DFT results

r²SCAN+rVV10 gives La2ZnPtO6 (space group P21/c, monoclinic) a density of 8.43 g/cm3, a decomposition energy ΔEd (compound minus competing phases) of -52 meV per atom and a cohesive energy Ec of 5.86 eV atom⁻¹.